Task: estimate the r2SCAN+U result for a neutral Ni vacancy defect in bismuth nickel oxide BiNiO$_3$ [No. 11] (site 2d at 0.5 0 0.5, Ni-rich).
Answer: Δμ$_{tot}$ 0.0 Bohr magnetons

Q: What does r2SCAN+U give for a neutral Ni vacancy defect in strontium nickel oxide Sr$_3$Ni$_2$O$_6$ [No. 167] (site 6a at 0 0 0.25, Ni-rich)?
A: The Δμ$_{tot}$ is -4 Bohr magnetons.

Q: What does r2SCAN+U give for a neutral vanadium vacancy defect in strontium vanadium oxide SrV$_3$O$_7$ [No. 59] (site 2b at 0.25 0.75 0.41, V-rich)?
A: The Δμ$_{tot}$ is 1 Bohr magnetons.

Task: estimate the r2SCAN+U result for a neutral F vacancy defect in chromium niobium fluoride CrNbF$_6$ [No. 139] (site 4e at 0 0 0.28, F-rich).
Answer: Δμ$_{tot}$ 1 Bohr magnetons